Relaxed structures from a DFT study of these cases:
- a Ga dangling bond (backed by three N) with added S near the interface of Si3N4 on the polar faces of GaN
- a Ga dangling bond (backed by three N) near the interface of Si3N4 on the polar faces of GaN

They can include metastable forms and reference structures, such as a clean host or a free molecule. Learned potentials proposed many of the starting structures, and made any amorphous part.

A periodic cell (Ga75H20N146SSi50, charge +3), relaxed in HSE06:
292
Lattice="11.4786 0 0 -0.4415 11.4701 0 -0.2932 -0.2245 23.9293" pbc="T T T"
H 7.213 10.304 0.015
N 10.159 1.258 0.442
N 0.035 6.658 0.536
N 9.192 4.44 0.678
N 1.686 0.447 0.849
N 6.993 1.983 0.815
N 3.85 2.728 0.847
N 0.767 3.585 0.843
N 6.134 4.999 0.775
N 2.165 8.87 0.833
N 10.534 9.654 0.784
N 4.308 11.099 0.766
N 3.056 5.785 0.886
N 8.304 7.372 0.919
N 5.262 8.088 0.898
N 7.41 10.414 0.998
Ga 8.734 2.524 1.248
Ga 10.13 7.859 1.345
Ga 9.222 10.982 1.307
Ga 6.533 0.286 1.448
Ga 3.376 0.91 1.448
Ga 0.406 1.695 1.358
Ga 5.696 3.188 1.418
Ga 10.954 4.896 1.417
Ga 4.749 6.274 1.423
Ga 1.784 7.042 1.367
Ga 0.836 10.194 1.382
Ga 2.587 4.094 1.474
Ga 7.847 5.582 1.462
Ga 3.915 9.348 1.486
Ga 6.996 8.625 1.556
N 0.342 1.74 3.335
N 8.787 2.509 3.264
N 10.956 4.833 3.337
N 10.092 7.844 3.309
N 9.203 10.936 3.288
N 6.522 0.194 3.402
N 3.466 0.944 3.403
N 5.645 3.26 3.379
N 2.561 3.996 3.416
N 7.865 5.55 3.382
N 4.805 6.314 3.392
N 1.68 7.085 3.352
N 3.9 9.362 3.409
N 0.801 10.12 3.359
N 6.992 8.61 3.461
Ga 7.004 1.993 3.944
Ga 1.67 0.446 3.964
Ga 10.074 1.232 3.972
Ga 3.892 2.727 4.02
Ga 0.788 3.508 3.981
Ga 9.199 4.267 3.972
Ga 6.093 5.029 4.015
Ga 3.013 5.804 3.97
Ga -0.065 6.601 4.006
Ga 8.338 7.333 4.011
Ga 5.218 8.079 4.048
Ga 2.11 8.856 4.004
Ga 10.512 9.643 3.957
Ga 7.443 10.422 3.996
Ga 4.333 11.151 4.045
N 10.061 1.201 5.943
N 6.989 1.967 5.926
N 0.783 3.495 5.946
N 9.19 4.256 5.931
N 3.001 5.786 5.945
N 10.497 9.627 5.925
N 1.665 0.435 5.953
N 3.884 2.72 5.986
N 6.095 5.017 5.965
N -0.088 6.565 5.959
N 8.318 7.325 5.96
N 5.206 8.073 5.991
N 2.11 8.849 5.961
N 7.43 10.392 5.957
N 4.323 11.137 6.002
Ga 6.542 0.189 6.574
Ga 3.423 0.938 6.59
Ga 0.345 1.71 6.571
Ga 8.741 2.474 6.566
Ga 5.663 3.225 6.564
Ga 2.551 4.006 6.562
Ga 10.951 4.773 6.565
Ga 7.863 5.534 6.551
Ga 4.76 6.278 6.582
Ga 1.689 7.06 6.573
Ga 10.078 7.856 6.58
Ga 6.979 8.604 6.563
Ga 3.872 9.342 6.587
Ga 0.78 10.118 6.572
Ga 9.188 10.89 6.59
N 8.727 2.465 8.536
N 5.655 3.208 8.536
N 2.542 3.983 8.546
N 10.954 4.759 8.531
N 7.851 5.531 8.503
N 1.688 7.043 8.534
N 10.077 7.861 8.542
N 6.959 8.592 8.524
N 3.862 9.31 8.543
N 6.522 0.164 8.556
N 3.41 0.922 8.59
N 0.334 1.693 8.556
N 4.75 6.248 8.55
N 0.774 10.088 8.554
N 9.173 10.874 8.572
Ga 3.885 2.73 9.116
Ga 9.173 4.264 9.11
Ga 6.102 4.993 9.132
Ga -0.086 6.562 9.116
Ga 8.302 7.322 9.097
Ga 5.201 8.036 9.126
Ga 4.31 11.083 9.116
Ga 1.621 0.388 9.166
Ga 10.042 1.193 9.167
Ga 6.971 1.941 9.169
Ga 0.784 3.473 9.164
Ga 2.98 5.759 9.175
Ga 2.1 8.816 9.182
Ga 10.503 9.63 9.239
Ga 7.403 10.357 9.176
N 8.308 7.339 11.021
N 10.021 1.199 11.138
N 3.891 2.705 11.131
N 9.17 4.288 11.056
N 6.109 4.953 11.109
N -0.09 6.577 11.055
N 5.193 7.979 11.083
N 4.244 11.031 11.1
N 1.607 0.348 11.175
N 6.968 1.917 11.165
N 0.772 3.461 11.182
N 2.96 5.711 11.177
N 2.105 8.772 11.155
N 7.363 10.349 11.176
N 10.499 9.682 11.293
Ga 3.383 0.887 11.456
Ga 10.93 4.815 11.616
Ga 6.429 0.127 11.738
Ga 8.745 2.522 11.707
Ga 5.671 3.192 11.726
Ga 7.852 5.587 11.68
Ga 4.754 6.185 11.706
Ga 10.053 7.837 11.704
Ga 6.95 8.525 11.694
Ga 3.881 9.211 11.732
Ga 0.299 1.663 11.796
Ga 2.533 3.939 11.768
Ga 1.639 7 11.798
Ga 9.082 10.944 11.8
Ga 0.856 10.02 11.943
H 0.285 1.588 13.379
N 5.99 0.015 13.578
N 8.941 2.915 13.582
N 10.848 5.084 13.622
N 8.085 5.722 13.592
N 4.824 5.994 13.646
N 9.997 7.718 13.606
N 6.923 8.154 13.579
N 1.425 7.041 13.739
N 4.018 8.617 13.741
S 3.243 1.705 13.836
N 5.63 3.147 13.895
N 2.863 3.509 13.889
N 1.473 9.739 13.912
N 8.956 0.017 13.968
H 0.049 4.408 13.955
H 6.606 3.417 14.059
Si 9.154 4.538 14.06
Si 8.386 7.359 14.134
H 4.264 9.545 14.114
Si 5.432 7.524 14.207
Si -0.201 6.775 14.253
Si 4.642 4.531 14.464
Si 2.342 8.309 14.473
H 9.266 10.998 14.468
Si 5.57 1.354 14.649
Si 6.884 11.177 14.629
Si 8.735 1.706 14.744
H 0.361 2.396 14.694
N 2.398 0.868 14.944
Si 1.126 10.833 15.095
N 7.183 1.371 15.292
Si 2.131 3.571 15.606
N -0.479 11.18 15.624
N 0.508 2.773 15.654
N 9.132 4.463 15.746
N 8.498 7.861 15.827
N 5.681 7.621 15.908
N 6.632 10.15 15.931
N -0.359 6.781 15.991
N 4.834 0.436 16.075
N 9.725 1.908 16.144
N 3.51 2.686 16.128
N 4.705 4.835 16.145
N 2.756 8.094 16.187
Si 10.343 3.489 16.346
H 9.059 5.335 16.255
N 1.89 5.101 16.378
Si 7.055 8.56 16.43
Si 3.289 1.052 16.496
Si 11.179 1.162 16.479
N 1.546 10.416 16.802
Si 9.88 7.676 16.858
Si 4.366 7.928 16.907
Si 5.406 10.833 17.008
H 6.481 2.089 17.093
Si 4.646 3.414 17.177
Si 3.398 5.401 17.213
Si 0.449 5.745 17.16
Si -0.158 10.466 17.228
N 4.313 9.562 17.532
Si 2.573 9.278 17.562
N 10.989 4.257 17.671
N 5.816 2.411 17.802
H 6.865 6.1 17.832
N 10.497 9.096 17.764
N 2.491 1.393 17.947
N -0.123 0.485 18.055
N 9.453 6.552 18.071
N 4.013 6.709 18.088
N 7.134 8.785 18.141
N 6.939 0.138 18.209
N 3.504 4.075 18.287
H 2.071 0.659 18.491
N 0.648 6.769 18.547
Si 7.988 6.072 18.787
H 8.701 2.213 18.868
Si 7.444 10.367 18.891
Si 2.681 2.776 18.999
Si 6.001 1.303 19.207
N 9.649 2.265 19.222
Si 10.057 3.944 19.168
N 2.102 8.925 19.254
N 8.384 4.505 19.351
Si 10.618 6.575 19.371
Si 10.369 0.746 19.525
Si 10.21 9.372 19.532
N 9.05 10.702 19.459
Si 6.536 8.151 19.717
Si 4.291 6.3 19.827
N 5.03 -0.029 19.938
Si 1.634 7.323 19.907
N 1.319 3.084 20.002
N 3.876 2.312 20.097
N 10.973 5.055 20.1
N 5.449 4.931 20.166
N 7.548 6.907 20.245
N 4.922 7.949 20.233
N 9.933 7.872 20.239
N 2.584 5.921 20.283
N 6.69 9.773 20.313
N 6.459 2.527 20.405
N 2.181 0.378 20.498
Si 7.129 4.13 20.458
N 0.033 9.955 20.519
Si 1.764 10.121 20.548
Si 1.165 4.722 20.652
Si 3.823 0.758 20.806
Si 4.937 3.387 20.777
Si 4.828 9.771 20.791
Si 1.163 1.636 21.092
H -0.357 10.704 21.103
N 11.029 0.96 21.186
Si 8.752 7.45 21.446
N 0.709 7.412 21.507
H 0.154 8.264 21.459
N 3.18 9.931 21.621
Si 7.304 10.135 21.918
N 8.393 0.333 22.108
N 7.381 4.379 22.184
N 0.804 4.877 22.344
N 9.58 6.09 22.332
N 8.264 8.804 22.312
H 7.574 0.892 22.366
N 4.535 3.662 22.418
N 5.561 10.177 22.382
N 4.109 0.968 22.473
Si 9.818 1.303 22.54
N 10.144 3.081 22.517
N 1.707 2.345 22.554
H 5.477 6.146 22.572
Si -0.144 6.282 22.649
Si 8.99 4.455 22.841
Si 5.795 4.757 22.962
Si 4.084 10.854 22.954
Si 3.454 2.432 23.062
Si 0.399 3.394 23.057
H 1.926 8.641 23.742
H 10.158 9.407 23.695
H 7.961 7.287 23.838
H 5.005 7.902 23.81

A periodic cell (Ga75H20N146SSi50, charge +2, net moment 1 μB), relaxed in HSE06:
292
Lattice="11.4786 0 0 -0.4415 11.4701 0 -0.2932 -0.2245 23.9293" pbc="T T T"
H 7.207 10.304 0.021
N 10.152 1.247 0.461
N 0.028 6.644 0.538
N 9.182 4.425 0.685
N 1.678 0.441 0.848
N 6.988 1.976 0.812
N 3.842 2.723 0.841
N 0.761 3.577 0.841
N 6.126 4.99 0.765
N 2.159 8.864 0.831
N 10.528 9.645 0.785
N 4.298 11.099 0.77
N 3.051 5.781 0.877
N 8.298 7.364 0.922
N 5.257 8.084 0.895
N 7.405 10.409 1.004
Ga 8.725 2.517 1.262
Ga 10.126 7.848 1.347
Ga 9.218 10.973 1.318
Ga 0.403 1.69 1.367
Ga 5.689 3.182 1.415
Ga 10.948 4.886 1.418
Ga 4.744 6.268 1.418
Ga 1.779 7.035 1.366
Ga 0.832 10.189 1.384
Ga 6.525 0.282 1.452
Ga 3.367 0.908 1.45
Ga 2.582 4.09 1.471
Ga 7.839 5.573 1.461
Ga 3.91 9.344 1.484
Ga 6.99 8.618 1.557
N 0.341 1.739 3.338
N 8.784 2.506 3.27
N 10.955 4.83 3.336
N 1.679 7.082 3.348
N 10.092 7.84 3.308
N 9.203 10.934 3.292
N 6.52 0.193 3.402
N 3.463 0.943 3.401
N 5.642 3.258 3.373
N 2.56 3.995 3.41
N 7.862 5.546 3.38
N 4.803 6.311 3.386
N 3.899 9.36 3.404
N 0.8 10.118 3.358
N 6.99 8.607 3.46
Ga 1.669 0.444 3.973
Ga 10.074 1.232 3.98
Ga 6.999 1.993 3.951
Ga 3.89 2.727 4.023
Ga 0.79 3.508 3.988
Ga 9.199 4.266 3.978
Ga 6.09 5.026 4.017
Ga 3.013 5.801 3.974
Ga -0.065 6.597 4.009
Ga 8.337 7.329 4.011
Ga 5.217 8.077 4.048
Ga 2.11 8.853 4.004
Ga 10.513 9.64 3.961
Ga 7.441 10.42 3.999
Ga 4.33 11.15 4.047
N 10.066 1.207 5.945
N 6.989 1.973 5.926
N 0.791 3.499 5.945
N 9.197 4.261 5.933
N 3.006 5.786 5.944
N 10.501 9.627 5.922
N 1.667 0.438 5.953
N 3.885 2.724 5.98
N 6.097 5.016 5.962
N -0.084 6.566 5.958
N 8.322 7.327 5.955
N 5.21 8.075 5.985
N 2.114 8.85 5.954
N 7.433 10.396 5.953
N 4.324 11.14 5.997
Ga 6.544 0.194 6.576
Ga 3.427 0.944 6.598
Ga 0.351 1.718 6.583
Ga 8.741 2.479 6.572
Ga 5.658 3.228 6.578
Ga 2.557 4.007 6.58
Ga 10.96 4.773 6.577
Ga 7.865 5.537 6.555
Ga 4.765 6.281 6.588
Ga 1.695 7.062 6.578
Ga 10.082 7.856 6.583
Ga 6.984 8.607 6.563
Ga 3.875 9.344 6.586
Ga 0.785 10.119 6.575
Ga 9.193 10.894 6.591
N 6.529 0.174 8.546
N 8.729 2.476 8.534
N 5.649 3.212 8.542
N 10.971 4.762 8.539
N 7.856 5.539 8.499
N 4.764 6.257 8.546
N 1.698 7.05 8.53
N 10.083 7.865 8.539
N 6.971 8.601 8.516
N 3.869 9.315 8.533
N 0.781 10.09 8.545
N 3.417 0.93 8.58
N 0.347 1.709 8.558
N 2.554 3.988 8.553
N 9.185 10.884 8.563
Ga 9.183 4.278 9.112
Ga 6.107 4.994 9.146
Ga -0.074 6.57 9.121
Ga 8.309 7.328 9.103
Ga 5.213 8.047 9.126
Ga 4.314 11.091 9.113
Ga 1.632 0.391 9.169
Ga 10.054 1.207 9.164
Ga 6.971 1.953 9.178
Ga 3.882 2.73 9.167
Ga 0.808 3.481 9.208
Ga 2.994 5.767 9.187
Ga 2.109 8.822 9.188
Ga 10.512 9.637 9.24
Ga 7.412 10.37 9.167
N 9.183 4.316 11.046
N 8.318 7.349 11.023
N 1.605 0.336 11.143
N 10.032 1.222 11.121
N 6.117 4.954 11.111
N -0.073 6.595 11.051
N 5.221 8.005 11.074
N 4.267 11.029 11.073
N 6.97 1.932 11.164
N 3.878 2.695 11.168
N 0.808 3.475 11.229
N 2.989 5.74 11.156
N 2.118 8.784 11.159
N 7.382 10.37 11.153
N 10.502 9.691 11.284
Ga 3.382 0.848 11.511
Ga 10.949 4.829 11.628
Ga 6.439 0.135 11.726
Ga 8.752 2.547 11.681
Ga 7.854 5.599 11.696
Ga 4.778 6.215 11.706
Ga 10.065 7.847 11.709
Ga 6.975 8.554 11.69
Ga 3.9 9.225 11.729
Ga 0.321 1.659 11.806
Ga 5.656 3.194 11.767
Ga 1.661 7.004 11.802
Ga 9.094 10.968 11.784
Ga 2.576 3.991 11.884
Ga 0.858 10.024 11.949
H 0.26 1.43 13.37
N 8.96 2.963 13.541
N 6.023 -0.005 13.566
N 10.837 5.145 13.591
N 8.091 5.769 13.61
N 4.943 6.087 13.623
N 10.016 7.77 13.614
N 6.973 8.252 13.587
N 1.443 7.032 13.743
N 4.033 8.663 13.739
S 3.252 1.388 13.777
N 8.973 0.039 13.934
N 5.588 3.171 13.882
N 2.938 4.14 13.863
N 1.429 9.689 13.938
H 0.014 4.467 13.979
H 6.559 3.427 14.078
Si 9.169 4.583 14.06
Si 8.409 7.406 14.139
H 4.247 9.601 14.106
Si 5.482 7.599 14.195
Si -0.193 6.799 14.254
Si 4.591 4.63 14.412
H 9.285 11.007 14.416
Si 2.361 8.297 14.475
Si 5.542 1.349 14.607
H 0.435 2.493 14.555
Si 6.907 11.193 14.617
Si 8.74 1.746 14.674
N 2.362 0.714 14.989
N 7.199 1.399 15.246
Si 1.078 10.721 15.174
N 0.564 3.154 15.325
Si 2.166 3.803 15.41
N 9.229 4.419 15.729
N -0.567 10.976 15.711
N 8.509 7.885 15.842
N 5.713 7.665 15.901
N 9.82 1.926 16.04
N 3.444 2.764 16.014
N -0.355 6.797 16.004
N 6.66 10.194 15.952
N 4.835 0.48 16.071
N 4.718 4.882 16.129
Si 10.558 3.492 16.22
N 2.8 8.094 16.187
H 9.093 5.235 16.309
Si 3.276 1.149 16.427
N 1.93 5.217 16.414
Si 7.072 8.595 16.44
Si 10.882 0.841 16.587
Si 9.863 7.636 16.878
Si 4.401 7.938 16.906
N 1.493 10.299 16.868
Si 5.395 10.865 16.999
H 6.446 2.1 17.083
Si 4.61 3.429 17.09
Si 3.426 5.429 17.222
Si 0.482 5.762 17.171
Si -0.145 10.317 17.327
N 4.326 9.576 17.543
N 11.047 4.231 17.644
Si 2.597 9.239 17.593
N 5.761 2.417 17.773
H 6.848 6.084 17.83
N 2.491 1.395 17.904
N 10.442 9.018 17.856
N -0.182 0.36 18.129
N 9.437 6.504 18.082
N 4.051 6.73 18.106
N 6.928 0.154 18.223
N 7.125 8.787 18.157
N 3.512 4.071 18.264
H 2.137 0.627 18.449
N 0.626 6.771 18.58
Si 7.967 6.035 18.787
H 8.682 2.184 18.898
Si 7.406 10.364 18.915
Si 2.676 2.773 18.955
Si 10.065 3.915 19.102
Si 5.953 1.312 19.189
N 9.651 2.226 19.194
N 8.377 4.467 19.342
N 2.111 8.9 19.288
Si 10.596 6.543 19.382
N 9.006 10.668 19.531
Si 10.322 0.706 19.597
Si 10.166 9.329 19.598
Si 6.521 8.136 19.726
Si 4.288 6.295 19.832
N 5.007 -0.046 19.938
Si 1.623 7.302 19.928
N 1.321 3.059 19.992
N 3.865 2.297 20.073
N 10.956 5.013 20.087
N 5.444 4.924 20.174
N 7.527 6.88 20.245
N 2.578 5.901 20.28
N 9.914 7.822 20.283
N 4.912 7.94 20.265
N 6.657 9.759 20.33
N 6.437 2.514 20.395
N 2.163 0.356 20.487
Si 7.122 4.104 20.453
Si 1.149 4.695 20.637
N 0.014 9.922 20.556
Si 1.752 10.098 20.565
Si 3.804 0.75 20.795
Si 4.917 3.38 20.76
Si 4.81 9.757 20.803
Si 1.158 1.625 21.083
H -0.36 10.68 21.136
N 11.019 0.939 21.216
N 0.704 7.39 21.531
Si 8.721 7.408 21.463
H 0.153 8.244 21.485
N 3.162 9.916 21.645
Si 7.284 10.114 21.929
N 8.385 0.312 22.132
N 7.372 4.351 22.182
N 0.788 4.855 22.335
N 9.563 6.058 22.346
N 8.231 8.771 22.32
H 7.567 0.867 22.404
N 4.519 3.651 22.406
N 5.545 10.172 22.397
N 4.09 0.96 22.465
N 10.131 3.058 22.53
Si 9.807 1.286 22.569
N 1.695 2.329 22.551
H 5.474 6.134 22.567
Si -0.156 6.259 22.651
Si 8.977 4.428 22.847
Si 5.785 4.742 22.95
Si 4.067 10.851 22.957
Si 3.442 2.424 23.056
Si 0.389 3.376 23.055
H 1.92 8.635 23.741
H 10.154 9.4 23.697
H 7.953 7.287 23.842
H 5.003 7.901 23.806
